{"formula": "Sr₂HfTiO₆", "sg": "P4mm", "case": "+4.5% biaxial strain in the (001) plane", "xc": "PBEsol", "out-of-plane strain normal to (001) [%]": -2.525}
{"formula": "ZrTiTa₂Si₂", "sg": "Amm2", "case": "at 3 GPa", "xc": "r²SCAN", "longest Si–neighbour distance in the first coordination sphere [Å]": 2.949, "ΔV/V [%]": -1.929}
{"formula": "Rb₂LiRhBr₆", "sg": "P3̄m1", "xc": "PBEsol", "electron effective mass [m0]": 0.99}
{"formula": "Ag12Sn3Sb", "sg": "Pmm2", "case": "-4.5% uniaxial strain along [100], other dimensions held", "xc": "revTPSS", "density of states within about 0.4 eV of the Fermi energy [states/eV per atom]": 0.245}
{"formula": "SnSiO4", "sg": "P21", "xc": "LDA", "remark": "doubtful: it includes the strain energy of another functional's geometry", "formation energy [eV atom⁻¹]": -2.3}
{"formula": "ordered W₀.₅Mo₀.₅O₃", "sg": "P2₁", "xc": "WC", "formation energy [eV atom⁻¹]": -2.1}
{"formula": "Hf₂GeSiO₈", "sg": "Cmm2", "xc": "PBEsol", "formation energy [eV atom⁻¹]": -2.9}
{"formula": "BaPbTi2O6", "sg": "P4/mmm", "xc": "PBEsol", "volume per atom [Å^3/atom]": 12}